Simulation summary

Compound; Space group; Method; Result
orthorhombic ZnCd3O4; Pmn2_1, no. 31; DFT-r2SCAN; "electron DOS mass mde 0.082 m₀; effective density of states at the conduction band edge at 300 K 5.8e+17 per cm³; spacing of the two lowest CBs 4.04 eV; hole effective mass mh* 1.8 m₀; hole density-of-states effective mass 2.5 m₀; NV (300 K) 9.9e+19 per cm³"
cubic AuNiV6; Pm-3, no. 200; DFT-r2SCAN; "unscreened free-carrier plasma energy ħω_p 2.46 eV; first (lowest) plasmon energy 14.81 eV; −Re(ε)/Im(ε) at a wavelength of 633 nm 0.24; absorptance averaged over the solar spectrum in the opaque limit 35 %; VLT (10 nm film) 14 %; ⟨ε2^inter⟩ (800–2500 nm) 60"
monoclinic InMgKP2; C2/m, no. 12; r²SCAN+rVV10 shifted to the HSE06 gap; "static refractive index n(0) 2.61; electronic part of the relative permittivity (εel) 6.79; refractive index n (λ = 589 nm) 3.01; birefringence Δn at long wavelengths 0.224; birefringence at a wavelength of 589 nm 0.436; direct absorption edge (α = 1 μm⁻¹) 1.87 eV"
trigonal Ca2O3H2; P-3m1, no. 164; r²SCAN+rVV10 shifted to the HSE06 gap; "direct absorption edge (α = 1 μm⁻¹) 5.67 eV; computed onset–gap separation (E_onset − E_gap) 0.02 eV; direct absorption edge (α = 10 μm⁻¹) 6.74 eV; direct absorption coefficient at 589 nm 0.00 per μm; ideal solar cell efficiency for a 0.5 μm thick absorber with direct absorption only 0.0 %"
La3Pt2B2N3; I4/mmm; DFT-r2SCAN; "absorptive part of the interband relative permittivity at 3 eV 6.1; absorptive part of the interband relative permittivity at 5 eV 6.2"
tetragonal Zn8Pd4La; I4/mmm, no. 139; DFT-r2SCAN; V/N 16.1 Å3/atom
orthorhombic Pt2Ca3Ge2; Pbcm, no. 57; DFT-r2SCAN; ρλ figure of merit along the worst transport axis 92.5 ×10⁻¹⁶ Ω m²
monoclinic WNa3F8; C2/c, no. 15; r²SCAN+U; V/N 12.1 Å3/atom
Rh3In2Sn2; R-3m; DFT-r2SCAN; "avg. Bader vol. (Rh) 18.6 Å3; avg. Bader vol. (In) 19.2 Å3; avg. Bader vol. (Sn) 17.3 Å3"
PtRh3Te8; C2/m; r²SCAN+rVV10; ρλ figure of merit along the worst transport axis 24.4 ×10⁻¹⁶ Ω m²
orthorhombic HgMgSe2; Pna2_1, no. 33; r²SCAN+rVV10; "electron DOS mass mde 0.15 m₀; effective density of states at the conduction band edge at 300 K 1.4e+18 per cm³; spacing of the two lowest CBs 1.04 eV; hole effective mass mh* 1.4 m₀; hole density-of-states effective mass 1.7 m₀; NV (300 K) 5.8e+19 per cm³"
monoclinic Ag4BrCl6; Cm, no. 8; r²SCAN+rVV10; V/N 25.2 Å3/atom